The band of the Si-O stretch of OH bonded to Si (mixed with the motion of the slab's own bonds; bend of OH bonded to Si; 5 modes per cell) at the reacting site before the step O-H* + HfCl4 → O-HfCl3* + HCl on a-SiO2 surface at a coverage of 4.1 OH/nm² (1.5 nm² cell) was studied in PBEsol (remark: such values missed their lab check in r2SCAN+rVV10; one small patch, and a learned potential made the glass), where its harmonic wavenumber (intensity-weighted mean) equals 954 cm-1.

Al on Hf's site next to S on O's site in monoclinic HfO2 (space group P21/c) (charge 0, spin 1/2, on the O site with 3 Hf at a mean 2.08 Å, about C1 symmetry, nucleus: S with 1 Al at 2.25 Å, 1 O at 2.28 Å and 3 Hf at 2.56 to 3.02 Å, part of the defect and with the most spin) was studied in DD-PBE0 on HSE06 geometries (remark: this charge is never the stable one), where its quadrupole coupling eQVzz/h of ³³S equals -31.4 MHz and its net spin on the atom (in its Voronoi cell) equals 0.475 electrons.